B2 NiAl [Pm-3m]
functional: DFT-LDA
density of states within about 0.4 eV of the Fermi level: 0.440 states/eV per atom

Al5AsP3Sb(11-20) [R3m, no. 160], 6.0 Å thick film
functional: DFT (PBEsol)
ionization energy: 5.02 eV

Al2TeSeS3 [Cm]
functional: HSE06+D3(BJ)
calculated band gap: 1.66 eV

Ba2PbF6 [Immm]
functional: DFT (PBEsol)
volume: 18.6 Å³/atom

HgS2Zn, slab model of the (11-20) surface, ≈8-Å-thick layer with the outermost S substituted by Te, indices in the ordered crystal's lattice basis
functional: DFT (r2SCAN)
calculated smallest direct gap: 1.829 eV

CGeSiSn [Pmm2, no. 25]
functional: DFT (PBEsol)
density of states within about 0.2 eV of the Fermi level: 0.165 states/eV per atom

Rh3S8 [R-3, no. 148]
functional: DFT (PBEsol)
formation energy: -0.51 eV/atom

BaBiSbZn(100) [I4/mmm, no. 139], 4.5 Å thick film
functional: DFT (r2SCAN)
calculated smallest direct gap: 0.500 eV

Zr3NO [R-3], (0001) surface, 15.6 Å film
functional: DFT (PBEsol)
surface energy: 1.81 J/m2

GeSe10Sn4 [P-3m1, no. 164], vanadium incorporated on the tin sublattice (site 2 of 2), 1 of 12 replaced
functional: rVV10
substitution energy: -0.77 eV

As3P2SbY6 [C2/m, no. 12]
functional: WC
remark: doubtful: it includes the strain energy of another functional's geometry
formation energy: -1.57 eV/atom

Al3In3P5Sb [P3m1, no. 156]
functional: r2SCAN+SOC
density of states within about 0.4 eV of the Fermi level: 0.067 states/eV per atom

Ag2Au7(0001) [P-31m, no. 162], 14.2 Å thick film
functional: hybrid DFT (HSE06)
density of states within about 0.2 eV of the Fermi level: 0.235 states/eV per atom

LaRhPdSi2 [I-4m2]
functional: AM05
remark: doubtful: it includes the strain energy of another functional's geometry
formation energy: -0.99 eV/atom

NiAs-type titanium monoselenide(11-20), 6.7 Å thick film
functional: DFT (PBEsol)
surface energy: 1.12 J/m2

thallium metaphosphate(001) [P21/c, no. 14], 18.1 Å thick film
functional: HSE12s
calculated smallest direct gap: 5.331 eV

Ru2W [C2/c, no. 15]
functional: HISS
density of states within about 0.4 eV of the Fermi level: 0.476 states/eV per atom

Au4Ag3Sn2 [C2/m]
functional: hybrid DFT (HSE06)
remark: doubtful: it includes the strain energy of another functional's geometry
formation energy: -0.06 eV/atom

Mg2N3Ta(110) [C2/c, no. 15], 9.9 Å thick film
functional: HSEsol
remark: doubtful: it includes the strain energy of another functional's geometry
surface energy: 1.60 J/m2

tribarium silicate [I4/mcm, no. 140], Cd_Si center, 1 of 4 replaced
functional: DFT (r2SCAN)
substitution energy: 10.67 eV

Ba2LaRuO6 [R-3], Al substituting for Ru, 1 in 4
functional: hybrid DFT (HSE06)
remark: not the ground state; doubtful: the cell isn't fully relaxed
calculated widest gap near the Fermi level: 0.832 eV
net spin moment of the cell: 7 μB
largest spin moment on one atom: 1.467 μB

Pd3Sn(100) [I4/mmm, no. 139], 8.1 Å thick film
functional: SevenNet-l3i5 (machine-learned potential)
surface energy: 1.17 J/m2

Mg2S4SeZn3 [Imm2, no. 44], neutral v_Zn center (site 1 of 3), 30-atom cell, μi = μi(pure element)
functional: SevenNet-0 (machine-learned potential)
formation energy: 3.44 eV

Pt3Sn4 [R-3m, no. 166], neutral v_Sn center (7-fold site), Sn-rich environment, 28 atoms per supercell
functional: DFT (r2SCAN)
formation energy: 1.10 eV